First-principles data

Formula, Space group, System, Functional, E_surf [J m⁻²]
tetragonal La4Mg3Y, No. 123, "(110) face, 8.2 Å film", GGA-PBEsol, 0.88